| Formula | Space group | Case | Method | Remark | Surface energy [J/m2] |
|---|---|---|---|---|---|
| Sr2SnSe3F2 | Pnma, orthorhombic | (001) slab | r2SCAN meta-GGA | - | 0.36 |
| PrZnGe | P63/mmc, hexagonal | (11-28) slab | r2SCAN meta-GGA | - | 1.19 |
| Hf3Ti2Ge3 | P63/mcm, hexagonal | (10-11) slab | r2SCAN meta-GGA | - | 2.17 |
| CsTbZnSe3 | Cmcm, orthorhombic | (110) slab | r2SCAN meta-GGA | - | 0.41 |
| NdPt2AlSi | P4/nmm, tetragonal | (102) slab | r2SCAN meta-GGA | - | 1.47 |
| Mg3Au2Zn | Cmmm, orthorhombic | (041) slab | r2SCAN meta-GGA | - | 0.94 |
| NiCu2 | P-3m1, trigonal | (01-11) slab, spin polarization neglected | GGA-PBEsol | - | 1.91 |
| Hf3Zr2Si4 | P41212, tetragonal | (210) slab | r2SCAN meta-GGA | - | 2.17 |
| Sr2ZnP2 | Cmc21 | (021) surface | r²SCAN+rVV10 | may be polar | 0.91 |
| Ba3Au4Ga4 | Immm | (105) surface | r2SCAN meta-GGA | - | 0.68 |
| Dy2SbSe | Pmmn, orthorhombic | (102) slab | r²SCAN+rVV10 | - | 0.72 |
| Zr3AlN | Cmcm, orthorhombic | (011) slab | r2SCAN meta-GGA | - | 1.93 |